Simulation summary

Crystal, Symmetry, System, Functional, Result
Y6NbSe12, "R-3, No. 148", -, r2SCAN, density 5.132 g/cm³; mean distance to the nearest neighbour 2.714 Å; lattice constant a 12.27 Å; lattice constant c 11.71 Å; mean distance from the Se site to its first shell of neighbours 2.823 Å
TiNiAl6, C2/m, at 10 GPa, r2SCAN, volume 13.7 Å³/atom
GdCN2F, "Cmcm, No. 63", with the lattice vectors of LaCN2F, r2SCAN+SOC, net magnetic moment 1.40 μB/atom
Fe2CoB2, "P4/mbm, No. 127", -, PBEsol+SOC, net magnetic moment 0.84 μB/atom